Computed values

HISS run on InGa2AlAs4 in Amm2, neutral gallium on the arsenic site (next to 2 Ga and 2 In), 64-site supercell finished: computed widest gap in the density of states around E_F = 0.711 eV, computed energy separation between the highest filled and lowest empty states = 0.711 eV
DD-r²SCANH run on LiNbO3-type NiTiO3 (remark: not the ground state) finished: computed widest gap in the density of states around E_F = 3.306 eV, computed energy separation between the highest filled and lowest empty states = 3.306 eV, highest spin moment of any atom = 1.712 μB [measured: NiTiO3 (trigonal, R-3): ordered moment = 2.2 μB (for Ni, 4.2 K)]